First-principles data

Within WC, YZnGa₅ in P4/mmm is found to have a density of states within about 0.4 eV of the Fermi level of 0.347 states/eV per atom. ZrNbCu₂Si₄ in P4mm was studied in r2SCAN+SOC, where its density of states within about 0.4 eV of the Fermi level equals 0.203 states/eV per atom. A neutral Fe-on-Pt antisite (next to 2 Fe and 10 Ni) in FePt₃Ni₈ in P2/m (24 atoms/cell) was studied in DFT-HSE06, where its density of states within about 0.4 eV of the Fermi level equals 0.258 states/eV per atom, its spin polarisation near the Fermi level equals -35.35 %, its net spin moment of the cell equals 26.72 μB and its largest spin moment on one atom equals 3.515 μB. Ga2AlN2P in P3m1 was studied in DFT (LDA), where its density of states within about 0.4 eV of the Fermi level equals 0.088 states/eV per atom. Within DFT-PBEsol, Zn substituting for Ga (4-fold site) in Ca2Ir4Ga3Al in P-4m2 (1 in 12) is found to have a density of states within about 0.4 eV of the Fermi level of 0.420 states/eV per atom. Within DFT-r2SCAN, Cu substituting for Pd (10-fold site) in Pd₅S₂ in P1̄ (substitution level 1/20) (remark: doubtful: the average over energy may be far from the value at the Fermi level itself, and can even change the other way) is found to have a density of states within about 0.4 eV of the Fermi level of 0.544 states/eV per atom. Within DFT (LDA), Pd₉Au₂Zn in P4/mmm is found to have a density of states within about 0.4 eV of the Fermi level of 1.085 states/eV per atom. HgSn3SbP in P21/m was studied in GAM, where its density of states within about 0.4 eV of the Fermi level equals 0.376 states/eV per atom.